Computed values

| crystal | symmetry | system | functional | density of states within about 0.2 eV of the Fermi level [states/eV per atom] |
|---|---|---|---|---|
| Zr8Au | I4/mmm | - | r2SCAN+SOC | 1.238 |
| (010)-oriented orthorhombic Ta₂Pd surface | Fmmm, No. 69 | 12.8 Å film | HSE12 | 0.621 |